First-principles data

DFT (r2SCAN) gives orthorhombic Ca3RhCu in No. 59 a mean Bader charge (Ca) of 1.24 e, a mean Bader charge (Rh) of -2.24 e and a mean Bader charge (Cu) of -1.47 e.

DFT (r2SCAN) predicts that monoclinic Zr4Pd3Pt in No. 6 has a mean Bader charge (Zr) of 1.65 e, a mean Bader charge (Pd) of -1.53 e and a mean Bader charge (Pt) of -2.00 e.

DFT (r2SCAN) predicts that tetragonal MgNbNi6 in No. 123 has a mean Bader charge (Mg) of 1.59 e, a mean Bader charge (Nb) of 1.28 e and a mean Bader charge (Ni) of -0.48 e.

r2SCAN+U predicts that BaMn(CO3)F2 in P63/m has a mean Bader charge (Ba) of 1.73 e, a mean Bader charge (Mn) of 1.58 e, a mean Bader charge (C) of 2.38 e, a mean Bader charge (O) of -1.34 e and a mean Bader charge (F) of -0.84 e.

r2SCAN+rVV10 predicts that monoclinic Rb3CeSb2Te6 in No. 12 has a mean Bader charge (Rb) of 0.77 e, a mean Bader charge (Ce) of 1.70 e, a mean Bader charge (Sb) of 0.75 e and a mean Bader charge (Te) of -0.92 e.

DFT (r2SCAN) gives rhombohedral YNi3Al9 in No. 155 a mean Bader charge (Y) of 1.50 e, a mean Bader charge (Ni) of -3.81 e and a mean Bader charge (Al) of 1.16 e.

DFT (r2SCAN) predicts that CrAl10 in Fd-3m has a mean Bader charge (Cr) of -1.83 e and a mean Bader charge (Al) of 0.18 e.

r2SCAN+rVV10 gives triclinic C24H32FeN8O4 in No. 2 a mean Bader charge (N) of -1.35 e, a mean Bader charge (H) of 0.06 e, a mean Bader charge (Fe) of 1.61 e, a mean Bader charge (C) of 0.51 e and a mean Bader charge (O) of -1.26 e.

DFT (r2SCAN) gives rhombohedral CoNi2CuAl4 in No. 166 a mean Bader charge (Co) of -1.97 e, a mean Bader charge (Ni) of -1.98 e, a mean Bader charge (Cu) of -1.40 e and a mean Bader charge (Al) of 1.83 e.

DFT (r2SCAN) predicts that orthorhombic LaAu2Al4 in No. 62 has a mean Bader charge (La) of 1.31 e, a mean Bader charge (Au) of -3.26 e and a mean Bader charge (Al) of 1.30 e.

r2SCAN+rVV10 predicts that tetragonal Cu2VSe4 in No. 111 has a mean Bader charge (Cu) of 0.40 e, a mean Bader charge (V) of 1.38 e and a mean Bader charge (Se) of -0.55 e.

DFT (r2SCAN) predicts that Mg5Ni6Sn in Cmmm has a mean Bader charge (Mg) of 1.57 e, a mean Bader charge (Ni) of -1.29 e and a mean Bader charge (Sn) of -0.08 e.